Simulation summary

PET-OMat-S (machine-learned potential) gives orthorhombic ordered Ti2Al0.5Ga0.5 (Cmmm, orthorhombic) an energy of formation of -0.32 eV/atom.
r2SCAN+SOC gives tetragonal SrZnBiF (P4/nmm, tetragonal) an energy of formation of -1.84 eV/atom.